Calculated properties

According to r2SCAN+rVV10, a gain peak (mostly the symmetric C-H stretch of CH3 bonded to C) in the infrared difference spectrum (after less before, reacting groups only, field normal to the surface, 20 cm-1 line width) of the step O-H* + Hf(OiPr)4 → O-Hf(OiPr)3* + iPrOH on SiO2(101) (α-cristobalite, 4.9 single silanols/nm²) (1.6 nm² per periodic cell) (remark: not checked against measurements; the product may have lower forms) has an increase in I_IR per cell, reported as one line of the same peak amplitude of 22 km/mol.